First-principles data

According to r2SCAN+rVV10, bis(ethylcyclopentadienyl)ruthenium adsorbed on a full inhibitor layer of tris(dimethylamino)(methyl)silane (bound by SiMe(NMe2)3 + H* → SiC5H15N2* + C2H7N; 1.4 per nm²), less one molecule per cell, on amorphous SiO2 with 4.1 OH per nm² (1.45 nm² cell) (remark: one patch of a glass that a learned potential made; the slab has a lower form) has a shortest distance from the molecule's Ru to the surface's H of 2.47 Å, a Δz of the precursor's Ru from the undisturbed layer's top heavy atom, positive above it of -0.6 Å and a net Bader charge of the adsorbed molecule of 0.07 e.

According to r2SCAN+rVV10, (1,3-cyclohexadiene)(p-cymene)ruthenium adsorbed on a-Al2O3 with an OH site density of 7.2 sites/nm² (simulation cell cross-section 1.11 nm²) (remark: includes a surface proton's move; one patch of a glass that a learned potential made; the slab has a lower form) has a shortest distance from the molecule's Ru to the surface's H of 2.78 Å and a net Bader charge of the adsorbed molecule of 0.02 e.